Formula, Case, Method, Remark, Bader charge of the attacked C [e], Bader charge of the double bond's other C [e]
"a-C:H (36 at.% H, C96H54)", "reaction C=C + HCl → C(Cl)-CH of one molecule with one C=C bond, at one 1.32 Å bond picked as typical, with the attacked C bonded to 3 C, and the double bond's other C to 1 H and 2 C at angles of 117° and 122° to the bond, before the molecule comes", r²SCAN+rVV10, the glass is a bond-switching model, -0.22, 0.14